First-principles data

Compound, System, Method, Remark, Result
hydroxylated (101) face of α-cristobalite SiO2 with 4.9 OH nm⁻² present as single silanols, "band of the antisymmetric Sn-O stretch of OH bonded to Sn (one mode per cell) at the reacting site before the step Sn-O-H* + HfCl4 → Sn-O-HfCl3* + HCl (earlier: SnCl4 binds at O-H and loses Cl as HCl, then H2O replaces the grafted group's Cl with OH, releasing HCl (three times)), in-plane cell area of 1.6 nm²", r2SCAN+rVV10, -, d_avg of the bonds involved in the stretching mode 1.987 Å; Cartesian interatomic force constant along the bond 15.8 eV/Å²
amorphous InGaZnO4 surface model (OH coverage = 6.9 nm⁻²), "band of the O-H stretch of OH bonded to Ga (one mode per cell) at the reacting site after the step O-H* + O-AlCl2* → (O)2AlCl* + HCl (earlier: AlCl3 monomer binds at O-H and loses Cl as HCl), in-plane cell area of 1.2 nm²", r2SCAN+rVV10, "one small patch, and a learned potential made the glass; other bonds also changed, which the equation doesn't show; the product may have lower forms", d_avg of the bonds involved in the stretching mode 0.961 Å; Cartesian interatomic force constant along the bond 50.4 eV/Å²
Si(100)-(2×1):H with one H bonded to each Si of every dimer, "band of the Si-C stretch of CH2 bonded to C and Si (one mode per cell) at the reacting site after the step Si-H* + Si(nPr)Cl3 → Si-Si(nPr)Cl2* + HCl, in-plane cell area of 1.2 nm²", rev-vdW-DF2, the product may have lower forms, d_avg of the bonds involved in the stretching mode 1.873 Å
"Ru(0001)-(2×2)-O (hcp hollow, 1/4 ML)", "band of the symmetric C-H stretch of CH3 bonded to Si (3 modes per cell) at the reacting site after the step SiMe3(NMe2) → SiMe3* + NMe2*, in-plane cell area of 1.0 nm²", PBEsol, the product may have lower forms, d_avg of the bonds involved in the stretching mode 1.104 Å